{"compound": "m-zirconium dioxide", "system": "Cr_Zr defect, charge -2, spin 2, about C1 symmetry, nucleus: Cr with 4 O at 1.98 to 2.12 Å, part of the defect and with the most spin", "method": "r2SCAN on HSE06 geometries", "remark": "not checked against measurements", "eQV_zz/h at the ⁵³Cr nucleus [MHz]": -8.81}